First-principles data

With rev-vdW-DF2, we obtain for cyclo[CCCH2CH2CHCHCHCH2] adsorbed on Rh(211) a shortest bond from adsorbate C to surface Rh of 2.02 Å and a longest C-C bond length within the adsorbate of 1.56 Å.